Calculated properties

wurtzite ZnSe in P63mc, (10-10) surface, 6.9 Å film; PET-OMat-S (machine-learned potential); surface energy per unit area 0.26 J m-2; vs lab value: ZnSe (F-43m): surface energy 0.6 J/m² ((110) face, fracture energy, fracture experiments)
AlGa2B3N6 in #8, (010) facet, 12.9 Å film; DFT (LDA) (remark: doubtful: it includes the strain energy of another functional's geometry); surface energy per unit area 0.55 J m-2
L12 HfAl3 in Pm-3m, (111) surface, 7.0 Å film; DFT-PBE (remark: doubtful: it includes the strain energy of another functional's geometry); surface energy per unit area 1.07 J m-2
NbVN2 in #156, (11-20) facet, 7.7 Å film; DFT-PBEsol; surface energy per unit area 1.66 J m-2